## anatase (titanium dioxide), Cr_Ti defect, M_tot = 2 μ_B at q = 0, M_tot = 3 μ_B at q = -1
HISS results
remark: the carrier changes its orbital on the way; such barriers missed their lab check, and real ones can be far lower
classical activation energy for electron capture at charge 0, from the CC diagram: 0.27 eV
Eb (Marcus), electron capture, q = 0: 0.34 eV

## wurtzite GaN (space group P63mc), interstitial H next to interstitial N, net spin 0 μB at charge +2 and 1 μB at charge +1
DD-r2SCAN results
remark: a lower electronic state was found; the pair isn't bound at some charges; such barriers missed their lab check, and real ones can be far lower
classical activation energy for electron capture at charge +2, from the CC diagram: 1.23 eV
Eb (Marcus), electron capture, q = +2: 1.79 eV
classical hole capture barrier at charge +1 from the configuration coordinate diagram: 0.15 eV
Marcus hole-capture barrier, q = +1: 0.16 eV

## β-Ga2O3 (space group C2/m), Na on Ga's site, on the Ga site with 6 O neighbours at a mean 2.00 Å, net spin 2 μB at charge +2 and 1 μB at charge +1
HISS results
remark: from an extrapolated curve; such barriers missed their lab check, and real ones can be far lower
classical activation energy for electron capture at charge +2, from the CC diagram: 1.43 eV

## HZO (HfZrO4) (space group Pc), Zn_Hf defect, M_tot = 0 μ_B at q = 0, M_tot = 1 μ_B at q = -1
HISS results
remark: a lower electronic state was found; one charge is never the lowest (negative U); one vibration describes it poorly; the host also self-traps holes; such barriers missed their lab check, and real ones can be far lower
classical hole capture barrier at charge -1 from the configuration coordinate diagram: 0.52 eV

## quartz (silica) (space group P3221), V_Si–Zr_Si pair, M_tot = 0 μ_B at q = 0, M_tot = 1 μ_B at q = -1
DD-r2SCAN results
remark: a lower electronic state was found; the carrier changes its orbital on the way; one vibration describes it poorly; such barriers missed their lab check, and real ones can be far lower
classical hole capture barrier at charge -1 from the configuration coordinate diagram: 0.12 eV
Marcus hole-capture barrier, q = -1: 0.03 eV

## 3C-silicon carbide (space group F-43m), V_C defect, M_tot = 0 μ_B at q = +2, M_tot = 1 μ_B at q = +1
r²SCAN results
remark: such barriers missed their lab check, and real ones can be far lower
classical hole capture barrier at charge +1 from the configuration coordinate diagram: 0.26 eV

## bixbyite In2O3 (space group Ia-3), Sn on In's site next to a vacancy of O, on the In site with 6 O neighbours at a mean 2.19 Å, net spin 1 μB at charge +2 and 0 μB at charge +1
HSE results
remark: one charge is never the lowest (negative U); the pair isn't bound at some charges; from an extrapolated curve; such barriers missed their lab check, and real ones can be far lower
classical activation energy for electron capture at charge +2, from the CC diagram: 0.00 eV
Eb (Marcus), electron capture, q = +2: 0.01 eV

## IGZO (InGaZnO4) (space group P2/m), Li_Zn–Li_Zn pair, no cation disorder, net spin moment per supercell 1 μB in charge state +1 and 0 μB in charge state 0
HSE results
remark: the carrier changes its orbital on the way; such barriers missed their lab check, and real ones can be far lower
classical activation energy for electron capture at charge +1, from the CC diagram: 0.53 eV